Computed values

r2SCAN+rVV10 gives C7H7BrN2O in P-1 an elastic constant C44 of 8.6 GPa, an elastic constant C55 of 7.6 GPa, an elastic constant C66 of 4.1 GPa, an elastic constant C14 of -1.0 GPa, an elastic constant C15 of -2.4 GPa and an elastic constant C16 of -1.4 GPa.

r2SCAN gives ScTiCu4Zn2 in P4/mmm a Drude plasma energy ħΩ_p of 4.24 eV, an rms Fermi velocity ⟨v_F²⟩^(1/2) of 4.40 ×10⁵ m/s, an interconnect figure of merit ρλ of 13.1 ×10⁻¹⁶ Ω m², a smallest principal plasma frequency of 4.14 eV, a maximum plasma energy ħω_p of 4.44 eV and a ρλ along the most favorable axis of 12.0 ×10⁻¹⁶ Ω m².

r2SCAN gives orthorhombic Ga1 La1 Pd1 Y1 in Amm2 an elastic constant C44 of 22.3 GPa, an elastic constant C55 of 26.1 GPa and an elastic constant C66 of 34.3 GPa.

r2SCAN predicts that ErPdSn in Pnma has a density of states at the Fermi level with spin-orbit coupling of 0.40 per eV per atom.

r2SCAN+rVV10 gives tetragonal Po1 Se4 Sr5 in I4/m an electron density-of-states effective mass of 0.85 m_e, an effective density of states for electrons at T = 300 K of 2e+19 cm^-3, an energy offset of the second conduction band from the first of 0.53 eV, an effective mass of holes of 0.83 m_e, a density-of-states mass md* for holes of 1.6 m_e and a VB effective density of states at 300 K of 4.9e+19 cm^-3.

r2SCAN+rVV10 predicts that orthorhombic I2 Se2 Ti1 V1 in Imm2 has a hole effective mass along [100] of 3.0 m_e and a mh* along b of 7.9 m_e.

r2SCAN gives tetragonal Ga4 Ge1 Pt3 Sr2 in P-4m2 a volume of 20.1 Å³/atom.

r2SCAN predicts that ScTi3Mn8 in Cm has a computed E_gap of 0.00 eV.

r2SCAN gives Ba6Pd2PtAu in R3 a 5d orbital population per Au atom (occupied states) of 9.9 and a centre of gravity of the occupied Au 5d states with respect to the Fermi energy of -4.67 eV.

r2SCAN gives tetragonal Ca1 In5 Y4 in P4/mmm a 3d-projected local density of states at the Fermi level per eV per calcium atom of 0.45, a 4d-projected local density of states at the Fermi level per eV per yttrium atom of 0.81, a 5s-projected local density of states at the Fermi level per eV per indium atom of 0.053 and a 5p-projected local density of states at the Fermi level per eV per indium atom of 0.25.

r2SCAN predicts that orthorhombic Pd2 Sc1 Zn10 in Fmmm has a hyperbolic window width of 0.00 eV and an absorptive part ε2 of the interband dielectric function averaged from 800 to 2500 nm of 53.

r2SCAN predicts that MnIrAl2 in I4/mmm has an ε″ (interband, 3 eV) of 14 and an ε″ (interband, 5 eV) of 8.3.

r2SCAN predicts that tetragonal Cu1 Mn1 Rb1 S2 in I-4m2 has a Vzz(S) of 2.40 ×10²¹ V/m², an asymmetry parameter of the electric field gradient at S of 0.03, a S NQCC (absolute value) of 4.03 MHz and a max. NQR freq. (S) of 2.02 MHz.

r2SCAN predicts that Nb2IrGa3 in P63/mmc has a ΔHf of -0.51 eV/atom.

r2SCAN predicts that Mg3Pd2Zn9 in Immm has a density of states at the Fermi level of 0.33 per eV per atom.

r2SCAN+U predicts that triclinic Cr1 Fe1 Li4 O6 in P1 has an E_above_hull of 50 meV per atom and a volumetric mass density of 3.78 g/cm³.